monoclinic C<sub>4</sub>H<sub>12</sub>Cl<sub>3</sub>CuN<sub>2</sub> [C2/c, monoclinic] | r2SCAN+rVV10 | CBM effective mass: 0.87 m0